First-principles data

Within PET-OMat-S+D3(BJ) (machine-learned potential), ScSb3Se4Te2 [R3m] is found to have a lowest zone-center optical phonon frequency (negative if imaginary) of 21.50 cm⁻¹.
Within r²SCAN, W₄GeSi₇ [Amm2, no. 38] (P = 2 GPa) is found to have a maximum distance from Si to its first-shell neighbors of 2.658 Å and a ΔV/V_0 of -0.855 %.